Simulation summary

| Crystal | Space group | System | Functional | Remark | Result |
|---|---|---|---|---|---|
| ordered CdSe0.2Te0.8 | I-4, no. 82 | ε = +4.5% along [110], all other strain components zero | DFT-PBEsol | - | average nearest-neighbour interatomic distance 2.757 Å; shortest Te–X distance (X in the first shell) 2.824 Å; distance from Te to its farthest first-shell neighbor 2.857 Å |
| TaSiCSn | Pmm2, no. 25 | ε = -1.5% along [001], all other strain components zero | DFT-PBE | - | average nearest-neighbour interatomic distance 2.131 Å; shortest Ta–X distance (X in the first shell) 2.679 Å; distance from Ta to its farthest first-shell neighbor 3.101 Å |
| ordered Zr0.25Ti0.75Si | Pm, no. 6 | ε = -3% along [010], all other strain components zero | DFT-PBE | - | average nearest-neighbour interatomic distance 2.485 Å; shortest Ti–X distance (X in the first shell) 2.536 Å; distance from Ti to its farthest first-shell neighbor 2.873 Å |
| PdCoSi2 | P21/m | +2.25% uniaxial strain along [100], other dimensions held | DFT-PBE | - | average nearest-neighbour interatomic distance 2.339 Å; shortest Si–X distance (X in the first shell) 2.282 Å; distance from Si to its farthest first-shell neighbor 2.620 Å |
| LaCl3 | - | two-dimensional structure | DFT-PBEsol | - | average nearest-neighbour interatomic distance 2.773 Å; z_max − z_min of the atomic positions 3.092 Å; unit-cell edge length a 7.442 Å; average of the 6 shortest interatomic distances from the La site 2.773 Å |
| Pt4S4Se3Te | P3m1, no. 156 | constrained to the Mo4S4Se3Te lattice | PBE+D3(BJ) | - | average nearest-neighbour interatomic distance 2.510 Å; average of the 6 shortest interatomic distances from the Pt site 2.533 Å |
| TiSnS2Se2 | Cm, no. 8 | ε = -3.6% along [100], all other strain components zero | DFT-PBE | - | average nearest-neighbour interatomic distance 2.478 Å; shortest S–X distance (X in the first shell) 2.325 Å; distance from S to its farthest first-shell neighbor 2.677 Å |
| BiSbS3 | - | two-dimensional structure, under an in-plane biaxial strain of +0.8% | DFT-PBEsol | - | average nearest-neighbour interatomic distance 2.730 Å; z_max − z_min of the atomic positions 6.475 Å; shortest Bi–X distance (X in the first shell) 2.715 Å; distance from Bi to its farthest first-shell neighbor 2.952 Å |
| TiBiFe2O6 | R3, no. 146 | ε = -2.25% along [0001], all other strain components zero | DFT-PBEsol | not the ground state | average nearest-neighbour interatomic distance 1.975 Å; shortest Fe–X distance (X in the first shell) 1.942 Å; distance from Fe to its farthest first-shell neighbor 2.146 Å |
| BaSrTi2O6 | R3m, no. 160 | - | DFT (LDA) | doubtful | average nearest-neighbour interatomic distance 2.058 Å |
| Pt2NiAg2Cu7 | Pmm2, no. 25 | +2% (001) biaxial strain, out-of-plane dimension fixed | DFT (LDA) | - | average nearest-neighbour interatomic distance 2.582 Å; shortest Pt–X distance (X in the first shell) 2.567 Å; distance from Pt to its farthest first-shell neighbor 2.735 Å |
| zinc-blende GaP | F-43m | +2.4% biaxial strain in the (001) plane, other dimensions held | DFT-PBE | - | average nearest-neighbour interatomic distance 2.421 Å; shortest P–X distance (X in the first shell) 2.421 Å; distance from P to its farthest first-shell neighbor 2.421 Å |